Simulation summary

Calculations on Zr3N2 (space group Immm) with r²SCAN yield a mean Bader basin volume (Zr) of 16.0 Å³ and a mean Bader basin volume (N) of 12.7 Å³. With r²SCAN+U, we obtain for NpLi2F8 (space group I4/mmm) a mean Bader basin volume (Li) of 3.5 Å³, a mean Bader basin volume (Np) of 13.0 Å³ and a mean Bader basin volume (F) of 14.1 Å³. Calculations on V2FeO6 (space group P-1) with r²SCAN+U yield a mean Bader basin volume (Fe) of 8.8 Å³, a mean Bader basin volume (V) of 6.9 Å³ and a mean Bader basin volume (O) of 13.1 Å³. With r²SCAN+rVV10, we obtain for Ca7SeBr12 (space group R-3) a mean Bader basin volume (Ca) of 13.7 Å³, a mean Bader basin volume (Se) of 38.0 Å³ and a mean Bader basin volume (Br) of 42.0 Å³. With r²SCAN, we obtain for La2IrAgAl (space group P21/m) a mean Bader basin volume (La) of 24.3 Å³, a mean Bader basin volume (Ir) of 29.6 Å³, a mean Bader basin volume (Ag) of 31.9 Å³ and a mean Bader basin volume (Al) of 14.1 Å³. Calculations on C28H28P6 (space group P-1) with r²SCAN+rVV10 yield a mean Bader basin volume (C) of 11.4 Å³, a mean Bader basin volume (H) of 6.7 Å³ and a mean Bader basin volume (P) of 22.0 Å³. With r²SCAN, we obtain for Sn3Ir2RhLa3 (space group P-62m) a mean Bader basin volume (La) of 21.0 Å³, a mean Bader basin volume (Rh) of 21.6 Å³, a mean Bader basin volume (Ir) of 27.0 Å³ and a mean Bader basin volume (Sn) of 22.9 Å³. Calculations on Ga2Ir2Mg (space group P4/mbm) with r²SCAN yield a mean Bader basin volume (Mg) of 6.3 Å³, a mean Bader basin volume (Ir) of 22.7 Å³ and a mean Bader basin volume (Ga) of 12.3 Å³. With r²SCAN+rVV10, we obtain for InPbNaTe3 (space group P21/m) a mean Bader basin volume (Na) of 11.0 Å³, a mean Bader basin volume (Pb) of 28.0 Å³, a mean Bader basin volume (In) of 23.7 Å³ and a mean Bader basin volume (Te) of 49.2 Å³. With r²SCAN+rVV10, we obtain for C10H13Br2N (space group Fdd2) a mean Bader basin volume (C) of 9.9 Å³, a mean Bader basin volume (H) of 6.3 Å³, a mean Bader basin volume (N) of 10.7 Å³ and a mean Bader basin volume (Br) of 37.7 Å³. With r²SCAN, we obtain for MoBiYO6 (space group P-31c) a mean Bader basin volume (Y) of 12.6 Å³, a mean Bader basin volume (Bi) of 18.2 Å³, a mean Bader basin volume (Mo) of 8.5 Å³ and a mean Bader basin volume (O) of 14.4 Å³. Calculations on NpKRb2O5 (space group Immm) with r²SCAN yield a mean Bader basin volume (Rb) of 26.1 Å³, a mean Bader basin volume (K) of 21.6 Å³, a mean Bader basin volume (Np) of 13.1 Å³ and a mean Bader basin volume (O) of 16.9 Å³. Calculations on Rb3AlO3 (space group C2/m) with r²SCAN yield a mean Bader basin volume (Rb) of 24.9 Å³, a mean Bader basin volume (Al) of 3.8 Å³ and a mean Bader basin volume (O) of 19.2 Å³. With r²SCAN, we obtain for Na2HBO2 (space group Cmcm) a mean Bader basin volume (Na) of 8.9 Å³, a mean Bader basin volume (H) of 8.8 Å³, a mean Bader basin volume (B) of 2.0 Å³ and a mean Bader basin volume (O) of 19.7 Å³. Calculations on Bi4MgS7 (space group Cm) with r²SCAN+rVV10 yield a mean Bader basin volume (Bi) of 22.4 Å³, a mean Bader basin volume (Mg) of 5.9 Å³ and a mean Bader basin volume (S) of 28.5 Å³. With r²SCAN, we obtain for Au3GaSi (space group Cmcm) a mean Bader basin volume (Au) of 28.7 Å³, a mean Bader basin volume (Ga) of 15.8 Å³ and a mean Bader basin volume (Si) of 12.3 Å³. With r²SCAN+rVV10, we obtain for C6H4Cu2N4S2 (space group P21/c) a mean Bader basin volume (Cu) of 13.6 Å³, a mean Bader basin volume (C) of 10.1 Å³, a mean Bader basin volume (N) of 16.5 Å³, a mean Bader basin volume (H) of 6.2 Å³ and a mean Bader basin volume (S) of 24.4 Å³. Calculations on PrP2 (space group P21/c) with r²SCAN yield a mean Bader basin volume (Pr) of 20.0 Å³ and a mean Bader basin volume (P) of 23.3 Å³. With r²SCAN, we obtain for Zn14AgHf (space group Amm2) a mean Bader basin volume (Hf) of 14.9 Å³, a mean Bader basin volume (Ag) of 18.2 Å³ and a mean Bader basin volume (Zn) of 15.0 Å³. With r²SCAN+rVV10, we obtain for Ba6Sb2PI3 (space group C2/m) a mean Bader basin volume (Ba) of 31.1 Å³, a mean Bader basin volume (Sb) of 58.7 Å³, a mean Bader basin volume (P) of 46.1 Å³ and a mean Bader basin volume (I) of 57.2 Å³. With r²SCAN, we obtain for Au2PtMg8 (space group C2/m) a mean Bader basin volume (Mg) of 7.3 Å³, a mean Bader basin volume (Pt) of 54.0 Å³ and a mean Bader basin volume (Au) of 49.3 Å³. With r²SCAN, we obtain for AgHf2Mg (space group P4mm) a mean Bader basin volume (Mg) of 7.5 Å³, a mean Bader basin volume (Hf) of 23.1 Å³ and a mean Bader basin volume (Ag) of 27.3 Å³. With r²SCAN, we obtain for Nd2Hf2O5S2 (space group I4/mmm) a mean Bader basin volume (Nd) of 16.7 Å³, a mean Bader basin volume (Hf) of 10.9 Å³, a mean Bader basin volume (O) of 16.1 Å³ and a mean Bader basin volume (S) of 25.2 Å³. With r²SCAN, we obtain for Sc3CS2 (space group Immm) a mean Bader basin volume (Sc) of 10.1 Å³, a mean Bader basin volume (C) of 19.2 Å³ and a mean Bader basin volume (S) of 23.5 Å³. With r²SCAN+rVV10, we obtain for La3N2I3 (space group Cmcm) a mean Bader basin volume (La) of 22.7 Å³, a mean Bader basin volume (N) of 17.5 Å³ and a mean Bader basin volume (I) of 43.6 Å³. Calculations on Mg6PtZn (space group I4/mmm) with r²SCAN yield a mean Bader basin volume (Mg) of 13.4 Å³, a mean Bader basin volume (Pt) of 43.6 Å³ and a mean Bader basin volume (Zn) of 28.6 Å³. Calculations on SnVSe2 (space group P63/mmc) with r²SCAN yield a mean Bader basin volume (Sn) of 29.4 Å³, a mean Bader basin volume (V) of 10.2 Å³ and a mean Bader basin volume (Se) of 25.4 Å³. With r²SCAN, we obtain for CrON (space group C2/m) a mean Bader basin volume (Cr) of 7.2 Å³, a mean Bader basin volume (O) of 9.7 Å³ and a mean Bader basin volume (N) of 8.3 Å³. With r²SCAN, we obtain for Ag2Na3KAs2 (space group Pm) a mean Bader basin volume (K) of 20.7 Å³, a mean Bader basin volume (Na) of 11.1 Å³, a mean Bader basin volume (Ag) of 29.4 Å³ and a mean Bader basin volume (As) of 42.3 Å³. Calculations on Rb2GeOTeSe (space group C2/m) with r²SCAN+rVV10 yield a mean Bader basin volume (Rb) of 30.4 Å³, a mean Bader basin volume (Ge) of 14.4 Å³, a mean Bader basin volume (O) of 20.8 Å³, a mean Bader basin volume (Te) of 52.6 Å³ and a mean Bader basin volume (Se) of 44.1 Å³. With r²SCAN+rVV10, we obtain for AuY6Sb2 (space group P-62m) a mean Bader basin volume (Y) of 20.3 Å³, a mean Bader basin volume (Au) of 41.5 Å³ and a mean Bader basin volume (Sb) of 43.2 Å³. Calculations on Ga2Cu4Sc3 (space group P-3m1) with r²SCAN yield a mean Bader basin volume (Sc) of 11.1 Å³, a mean Bader basin volume (Cu) of 16.8 Å³ and a mean Bader basin volume (Ga) of 18.8 Å³.